{"formula": "Be15CdGe16P32", "sg": "P-4, #81", "xc": "HSE06 hybrid DFT", "magnetic moment [Bohr magnetons per atom]": 0.00}
{"formula": "Pd3Te4", "sg": "R-3m, #166", "xc": "vdW-DF-cx", "magnetic moment [Bohr magnetons per atom]": 0.00}